DFT results

bare (0001) face of cobalt, reaction MoCl5 → MoCl4* + Cl* at a full inhibitor layer of 3-hexyne (bound by hexyne → C6H9* + ½ H2; 3.4 per nm²), 1.47 nm² cell
functional: r²SCAN+rVV10
remark: not checked against measurements; a product has no bond to the surface, and might desorb
reaction energy (from the separated reactants to the adsorbed products): -1.97 eV

amorphous-phase HfAl2O5, reaction Al-O + H2O → Al-OH + H-O of one molecule with one Al-O bond, at one 1.96 Å bond picked as typical, with the attacked Al bonded to 6 O, and the leaving O to 4 Al at angles of 92°, 102° and 166° to the bond
functional: rev-vdW-DF2 on r²SCAN+rVV10 geometries
remark: the same calculation in r2SCAN+rVV10 missed its lab check on reaction energies; a learned potential made the glass; other bonds change too; the search is unsure in glasses with a metal; the molecule falls apart with no barrier
reaction energy (from the free gas and the empty glass, negative if favourable): 0.71 eV

decomposition of chemisorbed or physisorbed CH3OH to surface-bound CH3O and H on N/Ti-terminated TiN(100)
functional: rev-vdW-DF2
remark: not checked against measurements
reaction energy (each species adsorbed separately): -0.21 eV

decomposition of SiCl2* into SiCl* and Cl* over Si/Ti-terminated TiSi2(131) in the C54 phase (lattice constants ordered a < b < c)
functional: RPBE//rev-vdW-DF2
remark: not checked against measurements
reaction energy (each species adsorbed separately): -0.42 eV

CH2CH2OH(ads) → CH2CHOH(ads) + H(ads) on the Ru(0001) surface
functional: optB88-vdW//rev-vdW-DF2
remark: not checked against measurements
reaction energy (each species adsorbed separately): -0.28 eV

CH2CCH* → CHCCH* + H* on the Si-terminated TaSi2(10-12) surface
functional: rev-vdW-DF2
remark: not checked against measurements; the surface itself rearranges
reaction energy (each species adsorbed separately): -0.12 eV

elementary step Ni(cyclo[CCHCHCHCH])(NO)* → Ni(NO)* + cyclo[CCHCHCHCH]* over NiSi2(111) with Si termination
functional: optB88-vdW//rev-vdW-DF2
remark: this method puts whole depositions too far uphill
reaction energy (each species adsorbed separately): 0.54 eV

reaction Hdmap* → dmap* + H* on Ni/Si-terminated NiSi(111), Hdmap: 1-dimethylamino-2-propanol, dmap: 1-dimethylamino-2-propoxide
functional: RPBE//rev-vdW-DF2
remark: not checked against measurements
reaction energy (each species adsorbed separately): -1.21 eV

the reaction N2H4* + Cl* → NH2NH* + HCl* on Mo(110) precovered with 5.3 Cl per nm², 1.12 nm² cell
functional: RPBE//rev-vdW-DF2
remark: not checked against measurements; the layer rearranges into a higher form than its reference, and a lower one may exist; an adsorbed state may be short-lived
reaction energy (each species adsorbed separately): 0.72 eV

decomposition of chemisorbed or physisorbed CHC to surface-bound C2 and H on Al/Ir-terminated IrAl(110)
functional: r²SCAN+rVV10//rev-vdW-DF2
remark: not checked against measurements
reaction energy (each species adsorbed separately): -0.06 eV

the reaction cyclo[CCH2CCHCHCHCHCH]* → cyclo[CCCH2CCHCHCHCH]* + H* on Si-terminated PtSi(011) (axes b < a < c)
functional: optB88-vdW//rev-vdW-DF2
remark: not checked against measurements
reaction energy (each species adsorbed separately): 0.46 eV

Cu2O(100) with 5.6 bridging OH per nm² (a model of copper's native oxide), reaction O-H* + MoCl5 → O-MoCl4* + HCl at a full inhibitor layer of ethanol (bound by EtOH + OH* → C2H5O* + H2O; 5.6 per nm²), less one molecule per cell,, 1.43 nm² cell
functional: r²SCAN+rVV10
remark: not checked against measurements; the separated products may be too high
reaction energy (from the separated reactants to the separated products): -1.24 eV

BHCl2(ads) → BHCl(ads) + Cl(ads) on the Rh(111) surface
functional: optB88-vdW//rev-vdW-DF2
remark: not checked against measurements
reaction energy (each species adsorbed separately): -0.29 eV

methylated amorphous SiO2 with 2.8 Si-CH3/nm² and 1.4 OH/nm² (model of SiOCH), reaction [C4H9O3P]H* + HfCl4 → [C4H9O3P]HfCl3* + HCl at a full inhibitor layer of butylphosphonic acid (bound by BuPO3H2 + OH* → PC4H10O3* + H2O; 0.7 per nm²), 1.45 nm² cell
functional: rev-vdW-DF2//r²SCAN+rVV10
remark: not checked against measurements; a chelated product may be lower; one patch of a glass that a learned potential made; the slab may have a lower form
reaction energy (from the separated reactants to the separated products): -0.26 eV

Si(100)-(2×1), with one Br on each dimer atom, etch step (*Si)SiBr3 + *Si-Br → *Si-*Si + SiBr4(g), where the two that stay were already bonded before the step (SiBr4 leaving, with a neighbour's Br; once the site has reacted with 2 HBr), 1.18 nm² cell
functional: HSE06-D3(BJ)//r²SCAN+rVV10 with a ωB97M-V cluster correction
remark: r2SCAN+rVV10 missed its lab check on desorption; includes the strain of a crowded layer
reaction energy (to the separated products): 0.96 eV
desorption energy of the gaseous product: 0.76 eV

amorphous Al2O3 with 7.2 OH per nm², reaction FC6H4NH2* → FC6H4NH2 at a full inhibitor layer of FC6H4NH2 (bound by FC6H4NH2 + OH* → C6H5NF* + H2O; 3.6 per nm²), 1.11 nm² cell
functional: HSE06-D3(BJ)//r²SCAN+rVV10
remark: r2SCAN+rVV10 missed its lab check on layers' densities and losses; one patch of a glass that a learned potential made; the slab has a lower form
reaction energy (to the separated products): 1.52 eV